First-principles data

r²SCAN+rVV10 gives the etch step (*O)3Si(OH) + H2O(g) + NH3(g) → (*O)2Si(OH)2 + *OH + NH3(g) (H2O breaking the Si-O back bond, with NH3 as the proton's relay) on (101) surface of α-cristobalite SiO$_2$ with a single-silanol density of 4.9 nm⁻² (1.63 nm² cell) (remark: not checked against measurements; a better way to the gas may need less) a desorption energy of the gaseous product of 0.71 eV. r²SCAN+rVV10 predicts that the etch step (*Si)2(*SiF)Si• + Br2(g) → (*Si)2(*SiF)SiBr + Br(g) (the dangling bond taking Br from Br2) on silicon (100) surface in the 2×1 reconstruction with one fluorine atom at each end of every dimer (1.18 nm² cell) (remark: not checked against measurements; other bonds change too) has a desorption energy of the gaseous product of 1.76 eV. HSE06-D3(BJ)//r²SCAN+rVV10 predicts that the reaction H* + H* → H2(g) (recombinative desorption; both atoms leave one Ge atom) with both atoms from the first of two neighbouring top atoms that aren't dimerised (GeH-H and GeH-H) on H-covered Si(001)-2×1, with its top layer of Ge (2.36 nm² cell) (remark: not checked against measurements; includes a rearrangement after desorption) has a desorption energy of the gaseous product of -0.14 eV.